First-principles data

At the DFT (LDA) level, rhombohedral Ru4Co3 (space group R3, no. 146) (at 10 GPa) shows a density of electronic states g(E) within roughly 0.2 eV on either side of the Fermi level of 1.289 states/eV per atom. According to r2SCAN+D3(BJ), Hf2TiSe4Te2 (space group P3m1) (+2.4% biaxial strain in the (0001) plane) (remark: doubtful) has a density of electronic states g(E) within roughly 0.2 eV on either side of the Fermi level of 0.097 states/eV per atom. At the DFT-PBEsol level, monoclinic ordered Cd0.5Hg0.5S (space group Cm, no. 8) (-0.5% uniaxial strain along [100]) (remark: doubtful: the gap is so narrow that the bands may be inverted) shows a hole effective mass (harmonic mean over directions) of 0.115 m_e. At the PET-OMat-S (machine-learned potential) level, an atomically thin sheet of ordered SnSe0.5S1.5 (+3% biaxial strain in its plane) shows a lowest q = 0 optical phonon frequency ν_opt (minus sign if imaginary) of 63.87 cm-1. At the DFT-PBEsol level, CoPt4Al7 (space group P2/m) (at 4 GPa) shows a density of electronic states g(E) within roughly 0.4 eV on either side of the Fermi level of 0.448 states/eV per atom. At the HSE06@PBE level, IF3 (space group Cmc21) shows a calculated band gap E_g of 3.24 eV. At the DFT (LDA) level, cubic SrMg (space group Pm-3m, no. 221) (remark: without LO-TO splitting) shows an ω_max(Γ) of 175 cm-1. At the DFT (LDA) level, CuGa5Se8 (space group P-42m) (-1.2% uniaxial strain along [110]) shows a ΔE vs. the undeformed cell of 0.926 meV atom⁻¹ and a stress along the uniaxial loading direction (positive for tension) of -1.097 GPa. At the LAK level, rhombohedral TiIrO3 (space group R3, no. 146) (remark: doubtful: it includes the strain energy of another functional's geometry) shows an enthalpy of formation of -1.91 eV atom⁻¹. According to PBEsol+SOC, hexagonal Ta6AlSiC4 (space group P-6m2, no. 187) has a calculated band gap E_g of 0.00 eV. At the DFT-PBE level, trigonal FeCoNi2 (space group P-3m1, no. 164) shows a density of electronic states g(E) within roughly 0.2 eV on either side of the Fermi level of 1.077 states/eV per atom, a Fermi velocity averaged over the Fermi surface of 2.828 10⁵ m/s, an electron spin polarization in an energy window around E_F of -68.87 %, a largest atomic spin magnetic moment of 2.502 Bohr magnetons, a direction-averaged Drude plasma frequency of 5.850 eV and an in-plane Drude plasma frequency of 6.255 eV. According to DFT-PBEsol, trigonal TiSiC2 (space group P3m1, no. 156) (-1.5% biaxial strain in the (0001) plane) has a cell volume per atom of 11.3 Å^3/atom. At the revTPSS level, rhombohedral KNiP3O9 (space group R3, no. 146) shows a magnetization M of 0.14 μB per atom. At the DFT-PBEsol level, monoclinic Mg5Zn2O7 (space group C2/m, no. 12) (+1.5% uniaxial strain along [010]) shows a cell volume per atom of 9.5 Å^3/atom. At the HSEsol level, hexagonal Sc5C3N (space group P63mc, no. 186) shows a calculated min. direct gap of 0.410 eV. According to SevenNet-l3i5 (machine-learned potential), monoclinic PdNiGe2 (space group P21/m, no. 11) (remark: without LO-TO splitting) has an ω_max(Γ) of 249 cm-1. At the DFT-PBEsol level, chalcopyrite copper gallium ditelluride (space group I-42d, no. 122) (on the lattice of CuAlTe2) shows an average nearest-neighbor distance of 2.568 Å and an average distance from the Ga site to its 4 nearest neighbors of 2.644 Å. At the PET-MAD-S 1.6 (machine-learned potential) level, tetragonal ordered W0.875Mo0.125 (space group P-4m2, no. 115) (-2% uniaxial strain along [110]) shows a cell volume per atom of 16.0 Å^3/atom. At the PET-OMAD-S (machine-learned potential) level, CdPbSSe (space group R3m) shows a K_0 of 63 GPa. According to HSE06@PBE, LaBiAl2O6 (space group P42/mcm) has a calculated band gap E_g of 4.23 eV. According to DFT (r2SCAN), orthorhombic Hg2CoF6 (space group Pnnm, no. 58) has a magnetization M of 0.34 μB per atom. At the rigid-ion Morse (force field) level, tetragonal BST 50/50 (BaSrTi2O6) (space group P4/mmm, no. 123) shows a cell volume per atom of 12.4 Å^3/atom. According to DFT-PBE, bcc titanium has a density of electronic states g(E) within roughly 0.2 eV on either side of the Fermi level of 2.325 states/eV per atom and a Fermi velocity averaged over the Fermi surface of 2.924 10⁵ m/s. At the DFT (LDA) level, tetragonal lead titanium oxide (PbTiO3) (space group P4mm, no. 99) (+2.4% biaxial strain in the (001) plane) (remark: without LO-TO splitting) shows an ω_max(Γ) of 588 cm-1. Experiment gives unstrained PbTiO3 (tetragonal, P4mm) a highest zone-centre phonon of 794 cm⁻¹ (single crystal, A1(LO3) mode, Raman). According to DFT-PBE, an atomically thin sheet of PbSnGeSe4 has a density of electronic states g(E) within roughly 0.2 eV on either side of the Fermi level of 0.401 states/eV per atom. According to PBE+U, orthorhombic CdFeTi2O6 (space group Pmc21, no. 26) has a cell volume per atom of 10.9 Å^3/atom. According to DFT-PBEsol, orthorhombic ordered Si0.5Sn0.5 (space group Imm2, no. 44) (+2.4% biaxial strain in the (001) plane) has a d_max from Sn to its first coordination shell of 2.775 Å and a strain perpendicular to the (001) plane of -2.195 %. According to PBE+U, tetragonal PbSrTi2O6 (space group P4mm, no. 99) (remark: doubtful) has an average electron effective mass of 0.72 m_e. At the DFT-PBE level, LaLuAl2O6 (space group Fm-3m) shows a hole effective mass (harmonic mean over directions) of 0.790 m_e. According to GFN1-xTB (tight binding), rhombohedral ZrSi5N8 (space group R-3m, no. 166) has a K_0 of 227 GPa. According to DFT (r2SCAN), marcasite-type osmium diphosphide (space group Pnnm, no. 58) (-1% uniaxial strain along [100]) (remark: without LO-TO splitting) has an ω_max(Γ) of 541 cm-1. According to DFT-PBEsol, Sc2AlN3 (space group I4/mmm) has a VRH shear modulus G of 166.4 GPa, an isotropic Young's modulus in the Voigt–Reuss–Hill (VRH) scheme of 397.7 GPa, an elastic modulus C11 of 445.5 GPa, an elastic modulus C12 of 69.45 GPa, an elastic modulus C13 of 130.0 GPa and an elastic modulus C33 of 408.0 GPa.